Computed values

r2SCAN meta-GGA gives a neutral N vacancy in YAl4N5 [P63mc] a change of the net moment by a vacancy of 1 μB.